compound  space group  method  cohesive energy E_coh from diffusion quantum Monte Carlo [eV/atom]
Na4SrSI4  P42/m  diffusion Monte Carlo on cohesion (with LDA's fixed nodes)  2.95